Simulation summary

formula & space group & method & result \\
\hline
In2SBr & C2/m & HSE & calculated smallest valence-to-conduction band separation at the same k-point 1.93 eV; calculated E$_{g}$ (with SOC) 1.77 eV \\
triclinic GaC$_{3}$H$_{7}$S$_{2}$ & P$\bar{1}$, #2 & HSE & calculated smallest valence-to-conduction band separation at the same k-point 4.68 eV; calculated E$_{g}$ (with SOC) 4.57 eV \\
orthorhombic In$_{2}$NpSbO$_{8}$ & Cmmm, #65 & r²SCAN & calculated smallest valence-to-conduction band separation at the same k-point 1.23 eV; calculated E$_{g}$ (with SOC) 1.04 eV \\
trigonal Ra$_{3}$Fe$_{2}$CmO$_{9}$ & P$\bar{3}$m1, #164 & HSE & calculated smallest valence-to-conduction band separation at the same k-point 1.01 eV; calculated E$_{g}$ (with SOC) 1.03 eV \\
cubic Tl$_{2}$CdNiF$_{6}$ & Fm$\bar{3}$m, #225 & HSE & calculated smallest valence-to-conduction band separation at the same k-point 4.67 eV; calculated E$_{g}$ (with SOC) 4.55 eV \\
monoclinic Zn$_{2}$Ta$_{2}$O$_{7}$ & C2/m, #12 & GW (G₀W₀@r2SCAN) & calculated smallest valence-to-conduction band separation at the same k-point 5.85 eV; quasiparticle residue at the top of the valence band 0.77; CBM quasiparticle weight Z 0.82; calculated E$_{g}$ (with SOC) 5.73 eV; calculated minimum direct band gap with spin-orbit coupling 5.84 eV \\
tetragonal AgCd$_{2}$AlO$_{4}$ & I$\bar{4}$2m, #121 & HSE & calculated smallest valence-to-conduction band separation at the same k-point 1.78 eV; calculated E$_{g}$ (with SOC) 1.33 eV \\
monoclinic C$_{16}$H$_{14}$N$_{4}$S$_{2}$ & Pc, #7 & HSE & calculated smallest valence-to-conduction band separation at the same k-point 4.14 eV; calculated E$_{g}$ (with SOC) 3.94 eV \\